Calculated properties

Calculations on V_O near the a-Al2O3/a-InGaZnO4 interface (2.0 Å into the amorphous Al2O3 from interface 1) with HSE06 hybrid DFT (remark: one site in one model; one charge is only metastable; the defect moves or rebonds away from this site; a lower structure may be missing; this method missed its lab check) yield a +2/+1 trap level above the valence band edge of amorphous InGaZnO4 of 4.63 eV and a +2/0 trap level above the valence band edge of amorphous InGaZnO4 of 3.50 eV.
Calculations on an O vacancy with added N near the interface of amorphous SiO2 on amorphous InGaZnO4 (5.6 Å into the amorphous SiO2 from interface 1) with HSE06 hybrid DFT (remark: one site in one model; one charge is only metastable; this method missed its lab check) yield a 0/-1 trap level above the valence band edge of amorphous InGaZnO4 of 2.86 eV.